Calculated properties

WIn6O12 [R-3], +3% biaxial strain in the (0001) plane
functional: r2SCAN meta-GGA
(0001) out-of-plane strain: -2.429 %

Bi3AgS6 [P-1], -0.8% uniaxial strain along [010]
functional: r2SCAN meta-GGA
a-axis length: 4.250 Å
lattice constant b: 6.897 Å
c lattice constant: 8.794 Å
ρ_calc: 6.210 g/cm^3
mean nearest-neighbor separation: 2.577 Å
minimum distance from S to its nearest neighbors: 2.395 Å

GaAl3Zn4P4O4 [P1]
functional: r2SCAN meta-GGA
cell volume per atom: 15.6 Å³/atom

WZr5 [C2/m]
functional: PET-MAD-S 1.6 (machine-learned potential)
cell volume per atom: 22.1 Å³/atom

SnGeSiO6 [P312]
functional: HSE06 hybrid DFT
computed band-gap energy: 4.30 eV

BiLi2NaCl6 [R3]
functional: r2SCAN meta-GGA
hole conductivity effective mass (directional harmonic mean): 2.358 m₀

eta-manganese(II) nitride, -2.4% uniaxial strain along [001], other dimensions held
functional: HSE06 hybrid DFT
computed band-gap energy: 0.00 eV

Zn2BaSiGe [Imm2]
functional: PET-MAD-S 1.6 (machine-learned potential)
ΔEf: -0.31 eV per atom

CaTiN2 [R-3m]
functional: r2SCAN meta-GGA
ρ_calc: 4.154 g/cm^3
mean nearest-neighbor separation: 2.199 Å
a-axis length: 3.130 Å
c lattice constant: 16.39 Å
mean Ti-site bond distance (CN = 6): 2.125 Å

In3NAs2 [P3m1], +1.5% uniaxial strain along [0001]
functional: optB88-vdW
computed band-gap energy: 0.00 eV

Ag2LaSi2 [I4/mmm]
functional: r2SCAN+SOC
N(E) within ~0.2 eV of EF: 0.247 states/eV per atom

CsBrF2 [P6_3/mmc]
functional: BLYP
remark: doubtful: it relaxed to a cell whose proportions differ from the given one's by over 8%; without LO-TO splitting
highest optical phonon frequency at Γ: 469 1/cm

Pt2Mo2Ti3Hf [I4mm], -1.2% biaxial strain in the (110) plane
functional: r2SCAN meta-GGA
lowest zone-centre optic mode frequency (negative when imaginary): 66.07 1/cm

AlYO2S [P4mm]
functional: GGA-PBEsol
lowest zone-centre optic mode frequency (negative when imaginary): 205.1 1/cm
mean electronic dielectric constant ε∞: 4.668
directionally averaged lattice thermal conductivity κL at 300 K: 25.09 W/mK
κL (⊥ c, 300 K): 27.91 W/mK
phonon thermal conductivity along the c-axis at 300 K: 19.46 W/mK
average lattice thermal conductivity of the isotopically pure crystal at 300 K: 25.23 W/mK

chalcopyrite-type CuPN2, +1.6% uniaxial strain along [001]
functional: r2SCAN meta-GGA
mean transverse strain ε_trans: -0.603 %

RhTa5 [P4/mmm]
functional: HSE06 hybrid DFT
remark: doubtful: it includes the strain energy of another functional's geometry
ΔEf: -0.25 eV per atom